Simulation summary

Ca2RhAu3Ge4 (space group P-4m2, tetragonal) was studied in r²SCAN, where its interband part of Im ε(ω) at a photon energy of 3 eV equals 10 and its interband part of Im ε(ω) at a photon energy of 5 eV equals 7.0. Within r²SCAN, Y3Pd2Ag (space group Cmmm) is found to have an interband part of Im ε(ω) at a photon energy of 0.5 eV of 35, an interband part of Im ε(ω) at a photon energy of 0.75 eV of 13, an interband part of Im ε(ω) at a photon energy of 1 eV of 9.9, an interband part of Im ε(ω) at a photon energy of 1.25 eV of 8.4, an interband part of Im ε(ω) at a photon energy of 1.5 eV of 7.5 and an interband part of Im ε(ω) at a photon energy of 2 eV of 8.5. Ag5Zn3 (space group Cmmm, orthorhombic) was studied in r²SCAN, where its interband part of Im ε(ω) at a photon energy of 0.5 eV equals 67, its interband part of Im ε(ω) at a photon energy of 0.75 eV equals 34, its interband part of Im ε(ω) at a photon energy of 1 eV equals 13, its interband part of Im ε(ω) at a photon energy of 1.25 eV equals 5.4, its interband part of Im ε(ω) at a photon energy of 1.5 eV equals 3.3 and its interband part of Im ε(ω) at a photon energy of 2 eV equals 5.0. LaSn2Ge (space group P4/mmm) was studied in r²SCAN, where its interband part of Im ε(ω) at a photon energy of 3 eV equals 12 and its interband part of Im ε(ω) at a photon energy of 5 eV equals 6.0. Within r²SCAN, Nb7Ir6 (space group R-3m) is found to have an interband part of Im ε(ω) at a photon energy of 3 eV of 23 and an interband part of Im ε(ω) at a photon energy of 5 eV of 13. Hf2TaRu5B2 (space group P4/mbm) was studied in r²SCAN, where its interband part of Im ε(ω) at a photon energy of 3 eV equals 28 and its interband part of Im ε(ω) at a photon energy of 5 eV equals 16. Within r²SCAN, UFe2Ni (space group P4/mmm, tetragonal) is found to have an interband part of Im ε(ω) at a photon energy of 0.5 eV of 46, an interband part of Im ε(ω) at a photon energy of 0.75 eV of 36, an interband part of Im ε(ω) at a photon energy of 1 eV of 38, an interband part of Im ε(ω) at a photon energy of 1.25 eV of 33, an interband part of Im ε(ω) at a photon energy of 1.5 eV of 33 and an interband part of Im ε(ω) at a photon energy of 2 eV of 29. Zr3Nb2Ir3 (space group P6_3/mcm, hexagonal) was studied in r²SCAN, where its interband part of Im ε(ω) at a photon energy of 3 eV equals 19 and its interband part of Im ε(ω) at a photon energy of 5 eV equals 13. Within r²SCAN+rVV10, CaLa2ZnN (space group P4/mmm, tetragonal) is found to have an interband part of Im ε(ω) at a photon energy of 3 eV of 6.1 and an interband part of Im ε(ω) at a photon energy of 5 eV of 6.2. Cu3AsS (space group P21/m) was studied in r²SCAN, where its interband part of Im ε(ω) at a photon energy of 3 eV equals 3.3 and its interband part of Im ε(ω) at a photon energy of 5 eV equals 10. Within r²SCAN, Ta2Co2Pd (space group P4/mbm, tetragonal) is found to have an interband part of Im ε(ω) at a photon energy of 0.5 eV of 51, an interband part of Im ε(ω) at a photon energy of 0.75 eV of 52, an interband part of Im ε(ω) at a photon energy of 1 eV of 39, an interband part of Im ε(ω) at a photon energy of 1.25 eV of 32, an interband part of Im ε(ω) at a photon energy of 1.5 eV of 26 and an interband part of Im ε(ω) at a photon energy of 2 eV of 24. AgAu2Zn (space group Imm2, orthorhombic) was studied in r²SCAN, where its interband part of Im ε(ω) at a photon energy of 0.5 eV equals 45, its interband part of Im ε(ω) at a photon energy of 0.75 eV equals 56, its interband part of Im ε(ω) at a photon energy of 1 eV equals 25, its interband part of Im ε(ω) at a photon energy of 1.25 eV equals 12, its interband part of Im ε(ω) at a photon energy of 1.5 eV equals 7.0 and its interband part of Im ε(ω) at a photon energy of 2 eV equals 3.8. Within r²SCAN, Rh4Pt3Cu (space group C2/m, monoclinic) is found to have an interband part of Im ε(ω) at a photon energy of 3 eV of 13 and an interband part of Im ε(ω) at a photon energy of 5 eV of 4.7. RhZn15 (space group P-6m2, hexagonal) was studied in r²SCAN, where its interband part of Im ε(ω) at a photon energy of 3 eV equals 21 and its interband part of Im ε(ω) at a photon energy of 5 eV equals 3.8. Within r²SCAN, SrIn6Ga2 (space group P4/mmm) is found to have an interband part of Im ε(ω) at a photon energy of 0.5 eV of 155, an interband part of Im ε(ω) at a photon energy of 0.75 eV of 82, an interband part of Im ε(ω) at a photon energy of 1 eV of 60, an interband part of Im ε(ω) at a photon energy of 1.25 eV of 53, an interband part of Im ε(ω) at a photon energy of 1.5 eV of 47 and an interband part of Im ε(ω) at a photon energy of 2 eV of 24. NiAs-type NiTe (space group P6_3/mmc, hexagonal) was studied in r²SCAN, where its interband part of Im ε(ω) at a photon energy of 3 eV equals 6.8 and its interband part of Im ε(ω) at a photon energy of 5 eV equals 8.5.